## sulfur at the Σ9 (221)[11̄0] symmetric tilt grain boundary in fcc iridium, most stable interstitial site, one solute atom per 0.89 nm²
r²SCAN results
remark: this method missed its lab check
impurity segregation energy with respect to the substitutional position in bulk Ir (negative = attractive): -1.41 eV